Computed values

Q: What does PBE give for Cs3LuCl3Br3 [R3m] (at 1 GPa) (remark: doubtful)?
A: The hole effective mass m_h* harmonically averaged over directions is 2.486 m_0.

Q: What does mBJ give for hexagonal carbon dioxide (CO2) [#180] (remark: doubtful)?
A: The hole effective mass m_h* harmonically averaged over directions is 2.323 m_0.

Task: estimate the GFN1-xTB (tight binding) result for zinc-blende germanium carbide ((110)-plane biaxial strain: -2.25%, cell clamped out of plane).
Answer: hole effective mass m_h* harmonically averaged over directions 0.478 m_0, E_strained − E_unstrained 16.47 meV/atom and avg. in-plane stress (+ = tension) -9.937 GPa

Task: estimate the PBE result for cubic perovskite caesium cadmium fluoride ((111)-plane biaxial strain: +3%, cell clamped out of plane) (remark: doubtful).
Answer: hole effective mass m_h* harmonically averaged over directions 1.230 m_0

Q: What does PBEsol give for cubic perovskite cesium strontium trifluoride (remark: doubtful)?
A: The hole effective mass m_h* harmonically averaged over directions is 1.531 m_0.

Q: What does r2SCAN give for monoclinic AlInGa4P4As2 [#8] (+1% equibiaxial strain in (100))?
A: The hole effective mass m_h* harmonically averaged over directions is 0.225 m_0.

Q: What does PBE give for tetragonal CaPbZr2O6 [#123]?
A: The hole effective mass m_h* harmonically averaged over directions is 0.509 m_0.

Task: estimate the PBE result for trigonal Li3Ta2NbO9 [#164].
Answer: hole effective mass m_h* harmonically averaged over directions 1.760 m_0

Task: estimate the r2SCAN result for tetragonal GeSi5N8 [#82] (+3% equibiaxial strain in (100)) (remark: doubtful).
Answer: hole effective mass m_h* harmonically averaged over directions 1.371 m_0

Task: estimate the vdW-DF-cx result for YSc6InN8 [Cmmm] (+4.5% biaxial strain in the (001) plane, other dimensions held).
Answer: hole effective mass m_h* harmonically averaged over directions 0.376 m_0, E_strained − E_unstrained 66.01 meV/atom and avg. in-plane stress (+ = tension) 17.93 GPa

Q: What does optB88-vdW give for tetragonal Ba2ZrTiO6 [#123] (under +1.2% shear between [100] and [001])?
A: The hole effective mass m_h* harmonically averaged over directions is 1.310 m_0.

Q: What does PBE give for rhombohedral NaCuTa2O6 [#146] (at 2 GPa) (remark: doubtful)?
A: The hole effective mass m_h* harmonically averaged over directions is 3.779 m_0.